Simulation summary

Hf3SSeTe4 [P3m1]
functional: SevenNet-0 (machine-learned potential)
remark: doubtful: it includes the strain energy of another functional's geometry
E_form: -1.03 eV per atom

YN [P63/mmc]
functional: PBEsol
E_form: -1.72 eV per atom
lab value: YN (fcc, Fm-3m): formation enthalpy -71.5 kcal/mol (298 K)

TiTlAuAg2Se4 [P-42m]
functional: TPSS
E_form: -0.42 eV per atom

Sr5CaO6 [C2/m]
functional: PBEsol+D3
remark: doubtful: it includes the strain energy of another functional's geometry
E_form: -2.89 eV per atom

Zn2Cu4SiGeSe5S3 [P1]
functional: AM05
remark: doubtful: it includes the strain energy of another functional's geometry
E_form: -0.39 eV per atom

Ga2In2N3Sb [Pm]
functional: LDA
remark: doubtful: it includes the strain energy of another functional's geometry
E_form: -0.12 eV per atom

BaAu [P63/mmc]
functional: r²SCAN+rVV10
E_form: -0.64 eV per atom

Al4CuPtRh2 [R-3m]
functional: PBEsol
E_form: -0.83 eV per atom

ScAlF6 [Fm-3m]
functional: HSE06
E_form: -3.98 eV per atom

Ag3BaSi [R3m]
functional: LDA
E_form: -0.19 eV per atom

GaAl3Co4Ge4 [I4mm]
functional: r2SCAN
E_form: -0.24 eV per atom

ordered Al0.75Ga0.25Te [Pm-3m]
functional: r2SCAN
E_form: -0.23 eV per atom

PdTi2ScN [I4/mcm]
functional: MS0
E_form: -1.20 eV per atom

GaHg2AgSe3S [Cm]
functional: r2SCAN
E_form: -0.40 eV per atom

PtW2 [I4/mcm]
functional: PBEsol
E_form: 0.11 eV per atom

CoV2C [R3m]
functional: PET-OMat-S (machine-learned potential)
E_form: -0.28 eV per atom

NiAgYGe2 [I-4m2]
functional: PBEsol
E_form: -0.52 eV per atom

caesium lead bromide [I4/mcm]
functional: optB88-vdW
E_form: -1.61 eV per atom

Zn4SeS3Br4 [P1]
functional: r²SCAN+D3(BJ)
E_form: -0.82 eV per atom

Al2AgLiSe4 [I-42m]
functional: AM05
remark: doubtful: it includes the strain energy of another functional's geometry
E_form: -0.79 eV per atom

Hg2Zn4Se4TeS [Cm]
functional: rMS-RPBEl
remark: doubtful: it includes the strain energy of another functional's geometry
E_form: -0.40 eV per atom

Y6Pd2LiZn3 [I4mm]
functional: BLYP
remark: doubtful: it includes the strain energy of another functional's geometry
E_form: -0.53 eV per atom

barium tritelluride [Cmcm]
functional: LDA
E_form: -0.77 eV per atom

CaB2S4 [Cccm]
functional: r2SCAN
E_form: -1.08 eV per atom

ScHf3C2S2 [P3m1]
functional: optB86b-vdW
E_form: -1.51 eV per atom

YKSe2 [R3m]
functional: SG4
E_form: -1.70 eV per atom

Ga4AsPSb2 [I-4]
functional: SCAN+rVV10
E_form: -0.24 eV per atom

Sc2InAl3N6 [Pm]
functional: PET-OMat-S (machine-learned potential)
E_form: -1.13 eV per atom

ZnCu2SiS2Te2 [Fmm2]
functional: LDA
E_form: -0.35 eV per atom

Ga2InSb3 [C2221]
functional: PET-OMat-S (machine-learned potential)
E_form: -0.12 eV per atom

TiAg2SeTe2 [Cmc21]
functional: HSE06
E_form: -0.49 eV per atom

AgRh2Ge [P4/mmm]
functional: MS-B86bl
remark: doubtful: it includes the strain energy of another functional's geometry
E_form: -0.11 eV per atom